Calculated properties

Q: What does DFT-PBEsol give for Ni₂RuSi₄W₂ [P3m1]?
A: The computed band-gap energy is 0.0 eV.